compound  symmetry  case  functional  slab thickness between the outermost non-H nuclei [Å]  smallest separation between two non-hydrogen atoms [Å]
C (carbon)  R-3  (10-11) slab, film thickness: 10.2 Å, termination: H  r²SCAN  9.422  1.455